First-principles data

Calculations on B2 ruthenium monosilicide with PBEsol yield a bulk modulus of 280 GPa.

With PBEsol, we obtain for tetragonal TaTiRu₂ [P4/mmm] a bulk modulus of 252 GPa.